When In substituting for Sb in TiNb2Sb (P42/mmc) (1 in 8) is calculated with r2SCAN, the unit-cell edge length a is 5.251 Å, the lattice parameter c is 5.284 Å, the ⟨d⟩ from the doped site to its 12 NNs is 2.965 Å and the relative change in volume per atom is 0.302 %. When Ru<sub>Co</sub> (site 2 of 10) in Co<sub>10</sub>NiCu (P3m1) (dopant: Ru, 10%) is calculated with PBEsol, the unit-cell edge length a is 2.496 Å, the lattice parameter c is 23.98 Å, the ⟨d⟩ from the doped site to its 12 NNs is 2.512 Å and the relative change in volume per atom is 3.189 %. We ran r2SCAN on Rb<sub>Sr</sub> in SrCa<sub>3</sub>O<sub>4</sub> (Pm-3m) (on 1 of 8 sublattice sites) and found that its unit-cell edge length a is 4.911 Å, its ⟨d⟩ from the doped site to its 6 NNs is 2.559 Å and its relative change in volume per atom is 0.591 %. When Hf<sub>Zr</sub> in Ca<sub>4</sub>Zr<sub>3</sub>TaN<sub>8</sub> (R-3m) (on 1 of 6 sublattice sites) is calculated with r2SCAN, the unit-cell edge length a is 6.533 Å, the lattice parameter c is 16.72 Å, the ⟨d⟩ from the doped site to its 6 NNs is 2.234 Å and the relative change in volume per atom is -0.263 %. We ran PBEsol on Ba2FeNbO6 (P4/mmm) (remark: not the ground state) and found that its unit-cell edge length a is 3.984 Å and its lattice parameter c is 8.203 Å. When RaAg2SiSe4 (I222) is calculated with r2SCAN, the unit-cell edge length a is 6.946 Å, the length of lattice vector b is 7.449 Å, the lattice parameter c is 8.494 Å, the ρ is 5.937 g cm⁻³, the average nearest-neighbor distance is 2.506 Å and the minimum interatomic distance is 2.285 Å. We ran r2SCAN on TaNbPd (P4/nmm) and found that its unit-cell edge length a is 3.289 Å and its lattice parameter c is 9.384 Å. We ran r2SCAN+D3(BJ) on Pd substituting for Ta (site 1 of 2) in 6R-TaS2 (R3m) (1 in 8) and found that its unit-cell edge length a is 3.363 Å, its lattice parameter c is 35.68 Å, its ⟨d⟩ from the doped site to its 6 NNs is 2.470 Å and its relative change in volume per atom is 0.911 %. We ran HSE06 on Cs<sub>3</sub>Ag<sub>2</sub>Cl<sub>3</sub>Br<sub>2</sub> (I4/mmm) and found that its unit-cell edge length a is 5.245 Å, its lattice parameter c is 27.64 Å, its ρ is 3.847 g cm⁻³, its average nearest-neighbor distance is 3.016 Å and its minimum interatomic distance is 2.544 Å. When Ru<sub>Pt</sub> in 1T-platinum ditelluride (on 1 of 9 sublattice sites) is calculated with PBEsol, the unit-cell edge length a is 4.030 Å, the lattice parameter c is 5.135 Å, the ⟨d⟩ from the doped site to its 6 NNs is 2.622 Å and the relative change in volume per atom is -1.006 %. When Au<sub>Ag</sub> in Mg<sub>2</sub>La<sub>3</sub>Ag (P4/mmm) (on 1 of 4 sublattice sites) is calculated with r2SCAN, the unit-cell edge length a is 3.933 Å, the lattice parameter c is 11.65 Å, the ⟨d⟩ from the doped site to its 8 NNs is 3.279 Å and the relative change in volume per atom is -0.383 %. We ran r2SCAN+rVV10 on NbW<sub>3</sub>Se<sub>6</sub>Te<sub>2</sub> (P3m1) and found that its unit-cell edge length a is 3.399 Å and its lattice parameter c is 26.57 Å. We ran r2SCAN on Zn<sub>Mg</sub> in Mg<sub>4</sub>Rh<sub>7</sub>As<sub>6</sub> (Im-3m) (on 1 of 8 sublattice sites) and found that its unit-cell edge length a is 8.076 Å, its ⟨d⟩ from the doped site to its 12 NNs is 2.860 Å and its relative change in volume per atom is -0.327 %. When VW<sub>3</sub>CN<sub>3</sub> (P3m1) is calculated with r2SCAN, the unit-cell edge length a is 2.851 Å, the lattice parameter c is 11.23 Å, the ρ is 13.79 g cm⁻³, the average nearest-neighbor distance is 2.152 Å and the minimum interatomic distance is 2.120 Å. When Sb<sub>Ti</sub> in Hf<sub>2</sub>TiSiO<sub>8</sub> (I-4m2) (on 1 of 4 sublattice sites) is calculated with r2SCAN, the unit-cell edge length a is 6.683 Å, the lattice parameter c is 6.246 Å, the ⟨d⟩ from the doped site to its 4 NNs is 1.945 Å and the relative change in volume per atom is 1.416 %. We ran r2SCAN on Al<sub>2</sub>PAs (P3m1) and found that its unit-cell edge length a is 3.936 Å and its lattice parameter c is 25.89 Å.